First-principles data

Within r2SCAN meta-GGA, SiO2/Si(001):Li_i, graded interface (0.42×10¹⁴ per cm²) (remark: an idealized interface; this method failed its lab check) is found to have a segregation energy from bulk Si of -1.38 eV.
substitutional In on the Ge/Si site at the NiSi0.5Ge0.5(010)/Si0.5Ge0.5(001) interface (0.81×10¹⁴ per cm²) was studied in r2SCAN meta-GGA (remark: an idealized interface; this method failed its lab check), where its E(solute at interface) − E(solute in bulk Si0.5Ge0.5) equals -0.97 eV and its E(solute at interface) − E(solute in bulk NiSi0.5Ge0.5) equals -0.15 eV.
Within r2SCAN meta-GGA, B impurity on the Si site at the Al(001)/Si(001) interface (0.42×10¹⁴ per cm²) (remark: the contact is strongly strained; an idealized interface; this method failed its lab check) is found to have a segregation energy from bulk Si of -0.36 eV.
Within r2SCAN meta-GGA, B in place of Si at the interface of NiSi(212) on Si(001) (1.69×10¹⁴ per cm²) (remark: the contact is strongly strained; an idealized interface; this method failed its lab check) is found to have a segregation energy from bulk Si of -0.46 eV, an E(solute at interface) − E(solute in bulk NiSi) of -0.92 eV and a ΔE for impurity transfer (bulk Si → bulk NiSi) of 0.46 eV.
interfacial Sn occupying an Ge-or-Si site in the C49-TiSi2(010)/Si0.5Ge0.5(001) contact (0.81×10¹⁴ per cm²) was studied in r2SCAN meta-GGA (remark: an idealized interface; this method failed its lab check), where its E(solute at interface) − E(solute in bulk Si0.5Ge0.5) equals -0.26 eV, its interface segregation energy relative to bulk C49-TiSi2 equals -1.39 eV and its Schottky barrier height change for electrons relative to the clean interface equals 0.03 eV.
O_i at the Y3Si5(0001)/Si(111) interface (1.3×10¹⁴ per cm²) was studied in r2SCAN meta-GGA (remark: another sort of site lies lower; an idealized interface; this method failed its lab check), where its segregation energy from bulk Si equals -1.57 eV, its E(solute at interface) − E(solute in bulk Y3Si5) equals -1.02 eV, its ΔE for impurity transfer (bulk Si → bulk Y3Si5) equals -0.55 eV and its Schottky barrier height change for electrons relative to the clean interface equals 0.09 eV.
Within r2SCAN meta-GGA, Si→C substitution at the TiSi(101)/Si(001) junction interface (1.69×10¹⁴ per cm²) (remark: another sort of site lies lower; a lone dopant may differ; an idealized interface; this method failed its lab check) is found to have a segregation energy from bulk Si of -0.17 eV, an E(solute at interface) − E(solute in bulk TiSi) of -0.62 eV, a ΔE for impurity transfer (bulk Si → bulk TiSi) of 0.45 eV and a Schottky barrier height change for electrons relative to the clean interface of 0.03 eV.
N substituting for Si at the type-B NiSi2(111)/Si(111) interface (1.95×10¹⁴ per cm²) was studied in r2SCAN meta-GGA (remark: another sort of site lies lower; an idealized interface; this method failed its lab check), where its segregation energy from bulk Si equals -0.16 eV, its E(solute at interface) − E(solute in bulk NiSi2) equals -0.83 eV, its ΔE for impurity transfer (bulk Si → bulk NiSi2) equals 0.67 eV and its Schottky barrier height change for electrons relative to the clean interface equals -0.03 eV.
Pt_Ni at the NiGe(010)/Ge(001) interface (1.55×10¹⁴ per cm²) was studied in r2SCAN meta-GGA (remark: an idealized interface; this method failed its lab check), where its E(solute at interface) − E(solute in bulk NiGe) equals -0.31 eV.
PtSi(001)/Si(001) junction with Ti replacing Pt at the interface (0.84×10¹⁴ per cm²) was studied in r2SCAN meta-GGA (remark: an idealized interface; this method failed its lab check), where its E(solute at interface) − E(solute in bulk PtSi) equals -0.90 eV.
Within HSE06 hybrid DFT, Si→Ge substitution at the ScSi(010)/Si(001) junction interface (1.69×10¹⁴ per cm²) (remark: an idealized interface; the same calculation in r2SCAN failed its lab check) is found to have a segregation energy from bulk Si of -0.14 eV, an E(solute at interface) − E(solute in bulk ScSi) of -0.08 eV and a ΔE for impurity transfer (bulk Si → bulk ScSi) of -0.06 eV.
Si→Sn substitution at the WSi2(110)/Si(111) junction interface (1.95×10¹⁴ per cm²) was studied in r2SCAN meta-GGA (remark: the contact is strongly strained; an idealized interface; this method failed its lab check), where its segregation energy from bulk Si equals -0.30 eV, its E(solute at interface) − E(solute in bulk WSi2) equals -2.45 eV and its ΔE for impurity transfer (bulk Si → bulk WSi2) equals 2.15 eV.
Within r2SCAN meta-GGA, SiO2/Si(001):Al_Si, interface site, abrupt model (1.69×10¹⁴ per cm²) (remark: an idealized interface; this method failed its lab check) is found to have a segregation energy from bulk Si of -1.18 eV.
Within HSE06 hybrid DFT, tin replacing silicon at the interface between PtSi(001) and Si(001) (0.84×10¹⁴ per cm²) (remark: an idealized interface; the same calculation in r2SCAN failed its lab check) is found to have a segregation energy from bulk Si of -0.84 eV, an E(solute at interface) − E(solute in bulk PtSi) of -1.02 eV, a ΔE for impurity transfer (bulk Si → bulk PtSi) of 0.18 eV and a Schottky barrier height change for electrons relative to the clean interface of -0.02 eV.
Within HSE06 hybrid DFT, aluminum replacing silicon at the interface between TiN(001) and Si(001) (1.35×10¹⁴ per cm²) (remark: an idealized interface; the same calculation in r2SCAN failed its lab check) is found to have a segregation energy from bulk Si of -1.91 eV.
CoSi2(001)//Si0.5Ge0.5(001) interface, Al on Ge/Si site (0.81×10¹⁴ per cm²) was studied in r2SCAN meta-GGA (remark: the contact is strongly strained; an idealized interface; this method failed its lab check), where its E(solute at interface) − E(solute in bulk Si0.5Ge0.5) equals -0.88 eV and its E(solute at interface) − E(solute in bulk CoSi2) equals -0.43 eV.
Si→As substitution at the Er3Si5(0001)/Si(111) junction interface (0.65×10¹⁴ per cm²) was studied in r2SCAN meta-GGA (remark: an idealized interface; this method failed its lab check), where its segregation energy from bulk Si equals -0.76 eV, its E(solute at interface) − E(solute in bulk Er3Si5) equals 0.33 eV and its Schottky barrier height change for electrons relative to the clean interface equals 0.01 eV.
Cu_i at the Ge/Si(001) heterointerface (1.69×10¹⁴ per cm²) was studied in HSE06 hybrid DFT (remark: another sort of site lies lower), where its segregation energy from bulk Si equals 0.03 eV, its segregation energy from bulk Ge equals -0.38 eV and its solute energy difference (germanium interior minus silicon interior) equals 0.40 eV.
Within r2SCAN meta-GGA, interfacial Si occupying Ga or In lattice sites in the In0.25Ga0.75As/GaAs(001) heterostructure (0.78×10¹⁴ per cm²) is found to have an E(solute at interface) − E(solute in bulk GaAs) of -0.06 eV and an E(solute at interface) − E(solute in bulk In0.25Ga0.75As) of 0.05 eV.
Within r2SCAN meta-GGA, interfacial Ge occupying Ga or In lattice sites in the In0.5Ga0.5As/InP(001) heterostructure (1.43×10¹⁴ per cm²) is found to have an E(solute at interface) − E(solute in bulk InP) of -0.17 eV, an E(solute at interface) − E(solute in bulk In0.5Ga0.5As) of 0.03 eV and a dopant energy in bulk In0.5Ga0.5As relative to bulk InP of -0.20 eV.
Within r2SCAN meta-GGA, selenium occupying the arsenic site at the boundary between the Al0.5Ga0.5As layer and the underlying GaAs(001) (0.78×10¹⁴ per cm²) is found to have an E(solute at interface) − E(solute in bulk GaAs) of -0.06 eV and an E(solute at interface) − E(solute in bulk Al0.5Ga0.5As) of 0.01 eV.
Within HSE06 hybrid DFT, As in place of Si at the interface of NiSi2(111) on Si(111), type B (1.95×10¹⁴ per cm²) (remark: an idealized interface; the same calculation in r2SCAN failed its lab check) is found to have a segregation energy from bulk Si of -0.58 eV, an E(solute at interface) − E(solute in bulk NiSi2) of -0.89 eV, a ΔE for impurity transfer (bulk Si → bulk NiSi2) of 0.31 eV and a Schottky barrier height change for electrons relative to the clean interface of -0.71 eV.
NiSi0.5Ge0.5(010)//Si0.5Ge0.5(001) interface, Mo on Ni site (1.62×10¹⁴ per cm²) was studied in r2SCAN meta-GGA (remark: an idealized interface; this method failed its lab check), where its E(solute at interface) − E(solute in bulk NiSi0.5Ge0.5) equals -0.31 eV and its Schottky barrier height change for electrons relative to the clean interface equals 0.01 eV.
Within r2SCAN meta-GGA, interfacial S occupying an Ge-or-Si site in the C49-TiSi2(010)/Si0.5Ge0.5(001) contact (1.62×10¹⁴ per cm²) (remark: a nearly equal site gives another shift; a lone dopant may differ; an idealized interface; this method failed its lab check) is found to have an E(solute at interface) − E(solute in bulk Si0.5Ge0.5) of -3.15 eV, an interface segregation energy relative to bulk C49-TiSi2 of -2.52 eV, a difference in impurity formation energy, bulk C49-TiSi2 minus bulk Si0.5Ge0.5 of -0.64 eV and a Schottky barrier height change for electrons relative to the clean interface of -0.05 eV.
Ge→S substitution at the NiGe(101)/Ge(111) junction interface (1.79×10¹⁴ per cm²) was studied in r2SCAN meta-GGA (remark: an idealized interface; this method failed its lab check), where its segregation energy from bulk Ge equals -2.93 eV, its E(solute at interface) − E(solute in bulk NiGe) equals -1.42 eV, its ΔE for impurity transfer (bulk Ge → bulk NiGe) equals -1.50 eV and its Schottky barrier height change for electrons relative to the clean interface equals -0.11 eV.
Within r2SCAN meta-GGA, carbon occupying the arsenic site at the boundary between the Al0.5Ga0.5As layer and the underlying GaAs(001) (1.56×10¹⁴ per cm²) is found to have an E(solute at interface) − E(solute in bulk GaAs) of -0.22 eV, an E(solute at interface) − E(solute in bulk Al0.5Ga0.5As) of -0.07 eV and a dopant energy in bulk Al0.5Ga0.5As relative to bulk GaAs of -0.15 eV.
Within HSE06 hybrid DFT, S replacing Ge or Si at the interface between Si0.5Ge0.5 and the Si(001) substrate (1.69×10¹⁴ per cm²) (remark: the alloy is an ordered stand-in) is found to have a segregation energy from bulk Si of -0.04 eV, an E(solute at interface) − E(solute in bulk Si0.5Ge0.5) of -0.04 eV and a ΔE for impurity transfer (bulk Si → bulk Si0.5Ge0.5) of 0.00 eV.
SiO2/Si(001):N_Si, interface site, abrupt model (1.69×10¹⁴ per cm²) was studied in r2SCAN meta-GGA (remark: another sort of site lies lower; a lone dopant may differ; an idealized interface; this method failed its lab check), where its segregation energy from bulk Si equals -1.10 eV and its upward shift of the SiO2 band edges relative to silicon caused by the dopant equals -0.09 eV.
interfacial O occupying the N site at the Pd(001)/GaN(0001) contact (1.42×10¹⁴ per cm²) was studied in r2SCAN meta-GGA (remark: the reference site may not be converged; a lone dopant may differ; an idealized interface; this method failed its lab check on Si and Ge), where its E(solute at interface) − E(solute in bulk GaN) equals -1.65 eV.
H_i at the TiSi(101)/Si(001) interface (1.69×10¹⁴ per cm²) was studied in HSE06 hybrid DFT (remark: an idealized interface; the same calculation in r2SCAN failed its lab check), where its segregation energy from bulk Si equals -1.56 eV, its E(solute at interface) − E(solute in bulk TiSi) equals 0.00 eV, its ΔE for impurity transfer (bulk Si → bulk TiSi) equals -1.57 eV and its Schottky barrier height change for electrons relative to the clean interface equals -0.05 eV.
Sb in place of As at the interface of Al(001) on GaAs(001), ending in As (1.56×10¹⁴ per cm²) was studied in r2SCAN meta-GGA (remark: an idealized interface; this method failed its lab check on Si and Ge), where its E(solute at interface) − E(solute in bulk GaAs) equals -0.06 eV and its Schottky barrier height change for electrons relative to the clean interface equals 0.00 eV.
H_i at the Er3Si5(0001)/Si(111) interface (1.3×10¹⁴ per cm²) was studied in r2SCAN meta-GGA (remark: an idealized interface; this method failed its lab check), where its segregation energy from bulk Si equals -2.54 eV, its E(solute at interface) − E(solute in bulk Er3Si5) equals -0.64 eV, its ΔE for impurity transfer (bulk Si → bulk Er3Si5) equals -1.90 eV and its Schottky barrier height change for electrons relative to the clean interface equals -0.01 eV.